Task: estimate the r2SCAN result for ScMgIr2 (space group P4/mmm).
Answer: spectral width of the hyperbolic regime 0.00 eV and average interband ε₂ between 800 and 2500 nm 14

Q: What does r2SCAN+rVV10 give for SnPd₂Te₃ (space group P3̄m1, #164)?
A: The unscreened intraband plasma energy is 4.24 eV, the smallest eigenvalue of the unscreened plasma frequency tensor is 3.94 eV, the lowest plasmon frequency is 17.10 eV, the plasmonic FOM (−Re ε/Im ε) at 633 nm is 0.63, the opaque-surface solar absorptance α_sol is 30 % and the daylight transmittance of a 10 nm film is 21 %.

Q: What does r2SCAN give for Sc6CoRh5 (space group Cmmm)?
A: The PDOS(EF) of scandium 3d orbitals per eV per atom of Sc is 0.21, the PDOS(EF) of cobalt 3d orbitals per eV per atom of Co is 0.14 and the PDOS(EF) of rhodium 4d orbitals per eV per atom of Rh is 0.16.

Q: What does r2SCAN give for Ga₃MgBa₂ (space group Cm, #8)?
A: The 400–700 nm absorption cross section per volume of a sphere in water in the small-particle limit is 13 μm²/μm³ and the 700–1350 nm absorption cross section per volume of a sphere in water in the small-particle limit is 4.2 μm²/μm³.

Task: estimate the r2SCAN result for Ga₂Nb₅Ge (space group I4/mcm, #140).
Answer: interband part of Im ε(ω) at a photon energy of 3 eV 18 and interband part of Im ε(ω) at a photon energy of 5 eV 10

Task: estimate the r2SCAN result for Ca₅Sr₇Ba (space group Imm2, #44).
Answer: net magnetic moment μ 0.07 Bohr magnetons per atom

Q: What does r2SCAN+rVV10 give for Am₂Se₂S (space group Cmcm, #63)?
A: The n(Am 6d) per atom summed over filled states is 1.9, the n(Am 5f) per atom summed over filled states is 6.5, the barycentre of the filled part of the Am 5f band referenced to the Fermi energy is -0.72 eV, the n(Se 4p) per atom summed over filled states is 4.4, the barycentre of the filled part of the Se 4p band referenced to the Fermi energy is -2.35 eV and the n(S 3p) per atom summed over filled states is 4.4.

Q: What does r2SCAN give for KSrF4 (space group I41/amd)?
A: The spin polarisation of the current is -100 %.

Task: estimate the r2SCAN+rVV10 result for Zr₃I₂Br₄ (space group P3m1, #156).
Answer: E_f -1.32 eV atom⁻¹

Task: estimate the r2SCAN result for Ta₃ScMg₂N₆ (space group C2/m, #12).
Answer: magnitude of the Sc quadrupole coupling constant 3.90 MHz and highest NQR transition frequency for Sc 0.808 MHz

Task: estimate the r2SCAN result for CuMg₇ (space group P6̄m2, #187).
Answer: interband part of Im ε(ω) at a photon energy of 3 eV 3.4 and interband part of Im ε(ω) at a photon energy of 5 eV 0.88

Task: estimate the r2SCAN+rVV10 result for NH₄Li(NH₃)₄PNH₂S₃·NH₃ (space group P1̄, #2).
Answer: E_f -0.47 eV atom⁻¹